DFT results

HSE06 (relaxed in HSE06) run on interstitial H in amorphous InGaZnO4 (cooled at 270 K/ps) (remark: a learned potential made the glass; the activation energy is too high, to judge by measurements) finished: SD across samples of the long-range migration barrier (from the deepest site), charge +1 = 0.23 eV